CHCHC adsorbed on Ru(0001) precovered with 11.8 O per nm², 1.02 nm² cell by rev-vdW-DF2 (remark: this method missed its lab check on clean surfaces; the layer rearranges into a higher form than its reference, and a lower one may exist) → ΔEf [CH4(g)/H2(g) reference] 4.38 eV, coverage-induced change in adsorption energy from the clean surface (positive if weaker) 1.82 eV
Ti(CH3CH(CH3)O)2N adsorbed on N/Ti-terminated TiN(100) by optB88-vdW//rev-vdW-DF2 (remark: the same calculation in rev-vdW-DF2 missed its lab check) → formation energy referenced to solid Ti and gas-phase CH4, H2O, NH3 and H2 -0.48 eV
P2 on the (211) surface of iridium by r2SCAN+rVV10//rev-vdW-DF2 (remark: the same calculation in rev-vdW-DF2 missed its lab check; a pose with a barely broken bond is lower; some starts fell apart, so it may be short-lived) → ΔEf [PH3(g)/H2(g) reference] -4.50 eV
CH2CH/PtSi(011), Si-terminated, axes b < a < c by rev-vdW-DF2 (remark: this method missed its lab check) → ΔEf [CH4(g)/H2(g) reference] 1.62 eV
self-trapped holes (a peroxide at charge +2) in amorphous In-Zn oxide (In:Zn = 1:1), on atoms within a few Å of an O site at the top of the valence band, originally bonded to Zn at 1.97 Å, Zn at 2.05 Å, In at 2.15 Å, In at 2.19 Å, Fermi level at the conduction band minimum, against the perfect film by DFT (r2SCAN) (remark: a learned potential made the glass; not checked against measurements, and a related check on crystals missed; a single hole may be bound too weakly; one site in one model; includes a lasting rearrangement of the glass; a lower form of another sort isn't counted; the holes would rather be in the valence band) → defect formation energy, q = +1 1.22 eV
Mo(NH)Br2/β-Mo2N(001) (mixed Mo/N termination) by rev-vdW-DF2 (remark: this method missed its lab check; some starts fell apart, so it may be short-lived) → ΔEf [Mo(s), HBr(g), NH3(g), H2(g) reference] -3.49 eV
N-precovered Rh(111) (6.0 N per nm²) with adsorbed N(CH3)2, 1.01 nm² of surface per periodic cell by rev-vdW-DF2 (remark: this method missed its lab check on clean surfaces; the layer has a lower arrangement that the search missed) → E_f [CH4(g)/NH3(g)/H2(g) reference] 1.61 eV, coverage-induced change in adsorption energy from the clean surface (positive if weaker) 0.48 eV
cyclo[CCH2CHCHCHCH2CH2CH] on Si-terminated IrSi(011) (axes b < a < c) by rev-vdW-DF2 (remark: this method missed its lab check) → ΔEf [CH4(g)/H2(g) reference] 7.52 eV
interstitial H near the interface of amorphous Al2O3 on β-Ga2O3(-201), 1.1 Å into the amorphous Al2O3 from interface 2, bonded to 1 O at charge +1, bonded to 1 Ga at charge -1, Fermi level at the VBM of β-Ga2O3, against H2 molecules by DFT (r2SCAN) (remark: one site in one model; not checked against measurements) → formation energy (q = +1) -2.42 eV, formation energy (q = -1) 3.58 eV
N-precovered Mo(110) (7.1 N per nm²) with adsorbed MoCl2, 1.12 nm² of surface per periodic cell by optB88-vdW//rev-vdW-DF2 (remark: the same calculation in rev-vdW-DF2 missed its lab check on clean surfaces; the layer rearranges into a higher form than its reference, and a lower one may exist) → E_f [reference phases: Mo(s), HCl(g), H2(g)] -2.40 eV, coverage-induced change in adsorption energy from the clean surface (positive if weaker) 0.70 eV
CH2C(O)CHCCH on Al/Ir-terminated IrAl(110) by RPBE//rev-vdW-DF2 (remark: the same calculation in rev-vdW-DF2 missed its lab check) → E_f [CH4(g)/H2O(g)/H2(g) reference] 7.06 eV
CH3N(CH3)CH2CH2NCH3 adsorbed on Ni/Si-terminated NiSi(111) by optB88-vdW//rev-vdW-DF2 (remark: the same calculation in rev-vdW-DF2 missed its lab check) → E_f [CH4(g)/NH3(g)/H2(g) reference] 2.92 eV
CCNH2 adsorbed on Co(0001) by rev-vdW-DF2 (remark: this method missed its lab check) → E_f [CH4(g)/NH3(g)/H2(g) reference] 2.73 eV
SiHCl2 on Ni-terminated delta-Ni2Si(100) (axes b < a < c) by optB88-vdW//rev-vdW-DF2 (remark: the same calculation in rev-vdW-DF2 missed its lab check) → E_f [HCl(g)/SiH4(g)/H2(g) reference] -3.24 eV
Si-terminated MoSi2(10-11) slab (hexagonal bulk structure) with SiF2CH3 adsorbed by r2SCAN+rVV10//rev-vdW-DF2 (remark: the same calculation in rev-vdW-DF2 missed its lab check; some starts fell apart, so it may be short-lived) → ΔE_form (ref. CH4(g), SiH4(g), HF(g), H2(g)) -3.09 eV
CH3N(CH2)CH2 adsorbed on Al-terminated RuAl(100) by r2SCAN+rVV10//rev-vdW-DF2 (remark: the same calculation in rev-vdW-DF2 missed its lab check) → E_f [CH4(g)/NH3(g)/H2(g) reference] 2.63 eV